Calculated properties

When a-Si$_{0.69}$Y$_{0.31}$O$_{0.74}$N$_{0.74}$ is calculated with r2SCAN meta-GGA (remark: a learned potential made the glass), the DC dielectric constant is 10.8. When a-HfO$_2$-Lu$_2$O$_3$-Al$_2$O$_3$ (molar ratio 85.7:9.1:5.1) is calculated with r2SCAN meta-GGA (remark: a learned potential made the glass), the DC dielectric constant is 18.6. We ran r2SCAN meta-GGA on a-ZnO-SnO$_2$ (44 mol% SnO$_2$, balance ZnO) (remark: a learned potential made the glass) and found that its DC dielectric constant is 14.1. When a-SiO$_2$-SrO (molar ratio 94:6) is calculated with r2SCAN meta-GGA (remark: a learned potential made the glass), the DC dielectric constant is 4.53. We ran r2SCAN meta-GGA on a-Al$_2$O$_3$-SiO$_2$-TiO$_2$ (molar ratio 46:46.7:7.3) (remark: a learned potential made the glass) and found that its DC dielectric constant is 6.76. We ran r2SCAN meta-GGA on a-Se$_{60}$Sb$_{25}$Ge$_{15}$ (remark: a learned potential made the glass) and found that its DC dielectric constant is 18.6. We ran r2SCAN meta-GGA on a-SiO$_2$-B$_2$O$_3$-MgO (molar ratio 55.5:15.6:28.9) (remark: a learned potential made the glass) and found that its DC dielectric constant is 4.93. We ran r2SCAN meta-GGA on amorphous As45Ge5Te30Se20 (remark: a learned potential made the glass) and found that its DC dielectric constant is 17.1. We ran r2SCAN meta-GGA on a-ZnO-GeO$_2$-Ga$_2$O$_3$-Al$_2$O$_3$ (molar ratio 57.1:33:6.6:3.3) (remark: a learned potential made the glass) and found that its DC dielectric constant is 11.8. We ran r2SCAN meta-GGA on a-La$_2$O$_3$-PbO (molar ratio 33.3:66.7) (remark: a learned potential made the glass) and found that its DC dielectric constant is 20.2. We ran r2SCAN meta-GGA on a-S$_{39}$Ge$_{35}$Se$_{26}$ (remark: a learned potential made the glass) and found that its DC dielectric constant is 7.51. When a-Se$_{59}$As$_{41}$ is calculated with r2SCAN meta-GGA (remark: a learned potential made the glass), the DC dielectric constant is 11.9.